DFT results

| Compound | Symmetry | Case | Method | Remark | Result |
|---|---|---|---|---|---|
| Co5AgCu2 | Pm | -0.8% biaxial strain in the (100) plane | DFT-PBE | - | density of states within about 0.2 eV of the Fermi level 1.009 states/eV per atom; spin polarisation near the Fermi level -70.99 %; largest spin moment on one atom 1.705 μB; energy relative to the unstrained cell 1.303 meV/atom; mean in-plane stress, positive in tension -2.148 GPa |
| Ru2GaBi | P21 | - | DFT-PBEsol | - | density of states within about 0.2 eV of the Fermi level 0.787 states/eV per atom |
| MnNBr | Cmmm | at 6 GPa | revPBE | - | density of states within about 0.2 eV of the Fermi level 0.427 states/eV per atom; spin polarisation near the Fermi level 60.01 %; largest spin moment on one atom 3.316 μB |
| TiNbS4 | R-3m | - | DFT (LDA) | - | density of states within about 0.2 eV of the Fermi level 0.609 states/eV per atom |
| Fe4Co3Pt | P4/mmm | - | r2SCAN+rVV10 | - | density of states within about 0.2 eV of the Fermi level 0.693 states/eV per atom; spin polarisation near the Fermi level -59.49 %; largest spin moment on one atom 3.157 μB |
| PtPd2NiSi4 | Pm | -0.8% biaxial strain in the (001) plane | DFT-PBE | - | density of states within about 0.2 eV of the Fermi level 0.288 states/eV per atom; energy relative to the unstrained cell 1.396 meV/atom; mean in-plane stress, positive in tension -1.917 GPa |
| Pd2GeSi | P21/m | - | DFT-PBE | - | density of states within about 0.2 eV of the Fermi level 0.288 states/eV per atom |
| Zr2PbO3 | P-6m2 | at 9 GPa | PW91 | - | density of states within about 0.2 eV of the Fermi level 0.516 states/eV per atom |
| BaCaVO4 | I4mm | +1.5% biaxial strain in the (100) plane | DFT-PBEsol | doubtful: the k-mesh, or the interpolation on it, may be too coarse | density of states within about 0.2 eV of the Fermi level 0.382 states/eV per atom |
| TiAlRu2 | P4/mmm | - | DFT-r2SCAN | - | density of states within about 0.2 eV of the Fermi level 0.579 states/eV per atom; mean Fermi velocity 4.048 10⁵ m/s |
| Hf2TiMoC4 | C2/m | -1% uniaxial strain along [010] | WC | - | density of states within about 0.2 eV of the Fermi level 0.351 states/eV per atom |
| BaSrPb2O6 | P4/mmm | - | DFT-PBE | doubtful | density of states within about 0.2 eV of the Fermi level 0.122 states/eV per atom |